First-principles data

hexagonal Au6Rb4Se3S2 (No. 190) | r²SCAN+rVV10 | E_f: -0.69 eV/atom
trigonal Al2NbTi3 (No. 164) | r2SCAN | density: 4.86 g/cm³ | decomposition energy ΔE_d (compound minus competing phases): 1 meV atom⁻¹ | E_coh: 4.96 eV/atom | electronic DOS g(E_F): 0.99 per eV per atom
hexagonal Al3Ta5C(11-22) surface (No. 193) | r2SCAN | vacuum work function: 4.24 eV
rhombohedral InZn2SbO6 (No. 146) | r2SCAN | atomic volume: 11.4 Å3/atom
rhombohedral Al10MgO16(0001) surface (No. 160) | r²SCAN+rVV10 | specific surface energy: 1.47 J m⁻²
tetragonal ZrScN2 (No. 123), isolated Pd impurity | r2SCAN | dilute heat of solution of Pd: 1.83 eV | solution energy of Pd referenced to its chemical potential at saturation: 2.00 eV | misfit volume of Pd: 3.6 Å3
orthorhombic Ni6Fe5Ge(123) surface (No. 71) | r2SCAN | vacuum work function: 4.84 eV
Sr3Ni4Zn4 (I-43m) | r2SCAN | bulk modulus B: 68 GPa